Within rev-vdW-DF2, SiF₂(ads) on Mo(321) is found to have a zero-point energy change on adsorption of 0.04 eV, a net Bader charge on the adsorbate of -0.63 e, a work function change on adsorption (one adsorbate per 1.11 nm²) of 0.34 eV and a highest harmonic wavenumber of the adsorbate of 756 cm-1.